the coincidence interface of Rh(111) with N-terminated WC-type TaN(0001), matched at 16:13 surface cells, rotated by 13.9°, TaN strained by 1.5% and 1.5% by RPBE (remark: not checked against measurements; an idealized interface) => cleavage work within the rhodium, leaving the interfacial rhodium layer attached 3.53 J/m²
coincidence interface of Rh(111) with β-Si3N4(0001), matched at 25:3 surface cells, rotated by 30°, Si3N4 strained by 2% and 2% by PBEsol (remark: not checked against measurements; an idealized interface) => cleavage work within the rhodium, leaving the interfacial rhodium layer attached 4.29 J/m²
coincidence interface of Rh(111) with N-terminated TiN(111), matched at 16:13 surface cells, rotated by 13.9°, TiN strained by -0.4% and -0.4% by PBEsol (remark: not checked against measurements; an idealized interface) => cleavage work within the rhodium, leaving the interfacial rhodium layer attached 4.82 J/m²
coincidence interface of Rh(111) with O-terminated α-quartz SiO2(0001), matched at 13:4 surface cells, rotated by 13.9°, SiO2 strained by -1.5% and -1.5% by RPBE (remark: not checked against measurements; an idealized interface; the bare oxygen-rich face may have a lower form; its electronic or magnetic state is unsure; the clean interface may be only metastable) => cleavage work within the rhodium, leaving the interfacial rhodium layer attached 3.96 J/m²